Calculated properties

formula; case; method; remark; energy (enthalpy) relative to AcBbA BcCaB stacking [meV per unit cell]; distance from the top atomic plane of the lower layer to the bottom atomic plane of the upper layer [angstrom]
a bilayer of α-In2Se3-type In2S3 (fourfold side down) on α-In2Se3-type In2S3 (fourfold side up) in AcBbA AbBcA stacking; under a vertical pressure of 8 GPa, sites lettered from the bottom, anions in capitals; r2SCAN+rVV10; "not checked against measurements; a layer's own planes slip at some shifts, so it may keep its form only by symmetry"; 558.49; 3.117